With r²SCAN+rVV10, we obtain for a single Pt adatom on monolayer h-BN (unreacted with the surface) (remark: this method missed its lab check) a −E_ads, relative to the free atom (positive for stable adsorption) of 1.71 eV.

With DFT (PBEsol), we obtain for a single Mo adatom on θ-TaN(0001), with a full layer of NH in the places of the next N (no chemical reaction with the support) (remark: the same calculation in r2SCAN+rVV10 missed its lab check; rests on an intact structure that is metastable against reacting with the surface; an idealized termination) a −E_ads, relative to the free atom (positive for stable adsorption) of 3.70 eV.

Calculations on a single Rh adatom on α-cristobalite SiO2(101) with 4.9 single silanols per nm² (no chemical reaction with the support) with r²SCAN+rVV10 (remark: this method missed its lab check; may include a change of the surface itself) yield a −E_ads, relative to the free atom (positive for stable adsorption) of 1.27 eV.

With DFT (PBEsol), we obtain for a single Al atom adsorbed on Ti(0001) (no chemical reaction with the support) (remark: the same calculation in r2SCAN+rVV10 missed its lab check; the program warned about an electronic state; the slab's magnetism may be an artefact) a −E_ads, relative to the free atom (positive for stable adsorption) of 3.92 eV.

Calculations on Rh adatom on bare WC(0001), W-terminated (no chemical reaction with the support) with DFT (PBEsol) (remark: the same calculation in r2SCAN+rVV10 missed its lab check) yield a −E_ads, relative to the free atom (positive for stable adsorption) of 6.73 eV.

Calculations on one Ir atom adsorbed on Si(110) with each topmost Si atom capped by a single H (reactive adsorption included) with rev-vdW-DF2 (remark: the same calculation in r2SCAN+rVV10 missed its lab check; it reacts with the surface, and a lower structure may well be missing) yield a −E_ads, relative to the free atom (positive for stable adsorption) of 5.61 eV.

Calculations on a single Pd atom adsorbed on Cu(111) (no chemical reaction with the support) with RPBE (remark: the same calculation in r2SCAN+rVV10 missed its lab check) yield a −E_ads, relative to the free atom (positive for stable adsorption) of 2.52 eV.

With r²SCAN+rVV10, we obtain for a single Ni adatom on monolayer 1T-SnS2 (including any reaction with the surface) (remark: this method missed its lab check; it reacts with the surface, and a lower structure may well be missing) a −E_ads, relative to the free atom (positive for stable adsorption) of 4.37 eV.

With DFT (PBEsol), we obtain for an isolated Ru adatom on clean β-Mo2N(001) (no chemical reaction with the support) (remark: the same calculation in r2SCAN+rVV10 missed its lab check; rests on an intact structure that is metastable against reacting with the surface) a −E_ads, relative to the free atom (positive for stable adsorption) of 6.06 eV.

Calculations on a Cu monomer on bare MgO(100) (no chemical reaction with the support) with rev-vdW-DF2 (remark: the same calculation in r2SCAN+rVV10 missed its lab check) yield a −E_ads, relative to the free atom (positive for stable adsorption) of 1.05 eV.

Calculations on a single Cu adatom on TiN(111), with a full layer of O in the places of the next N, and H on one O in three (no chemical reaction with the support) with RPBE (remark: the same calculation in r2SCAN+rVV10 missed its lab check; the intact adatom is only metastable; an idealized termination) yield a −E_ads, relative to the free atom (positive for stable adsorption) of 0.39 eV.

With RPBE, we obtain for a single W adatom on Pt(111) (unreacted with the surface) (remark: the same calculation in r2SCAN+rVV10 missed its lab check) a −E_ads, relative to the free atom (positive for stable adsorption) of 5.89 eV.